Calculated properties

Ga4TeSeS2, neutral S-on-Se antisite in a sheet, 32-atom cell | hybrid DFT (HSE06) (remark: doubtful) | conduction band minimum below the vacuum level: 3.64 eV
monoclinic As4Ga3In4Sb3 [Cm, No. 8], neutral missing antimony atom (site 2 of 3), 42-atom supercell | SG4 | computed energy of the lowest unoccupied state relative to the highest occupied state: 0.000 eV
tetragonal Hf2NTaTi [P4/mmm, No. 123] | DFT (r2SCAN) | DOS within ~0.4 eV of EF: 0.639 states/eV per atom
Al2CoNi2Ti, thin (010)-oriented layer, thickness ≈ 12 Å, indices referred to the ordered cell, Ge substituted for the outermost Al | DFT (r2SCAN) | DOS within ~0.2 eV of EF: 0.637 states/eV per atom
tetragonal Ca2MgSr2 [I4/mmm, No. 139], (1 1 0) surface, 14.7 Å thick film | hybrid DFT (HSE06) (remark: doubtful: it includes the strain energy of another functional's geometry) | surface energy γ: 0.42 J m-2
hexagonal As7Gd2Ni12 [P-6, No. 174], barium substitutional on gadolinium (18-fold site), 1 out of 4 | DFT (r2SCAN) | DOS within ~0.4 eV of EF: 0.574 states/eV per atom | spin polarisation near the Fermi level: -2.40 % | net spin magnetization integrated over the cell: 21.54 μB | highest spin moment of any atom: 7.114 μB
AgSn4Se5 [I4/m], (110) surface, 6.5 Å film | PBEsol+D3 (remark: doubtful: it includes the strain energy of another functional's geometry) | surface energy γ: 0.58 J m-2
monoclinic Ge2MgO6Sn [C2/c, No. 15], (0 0 1) surface, 8.0 Å thick film | DFT (r2SCAN) | conduction band minimum below the vacuum level: 3.59 eV